DFT results

cubic BN, manganese substituting for boron, charge state -1, total spin 5/2, approximate point group Td (-43m) by DD-PBE0 on HSE06 geometries → combined contribution of all boron atoms to the net spin magnetisation 0.26 electrons, combined contribution of all manganese atoms to the net spin magnetisation 4.18 electrons, combined contribution of all nitrogen atoms to the net spin magnetisation 0.56 electrons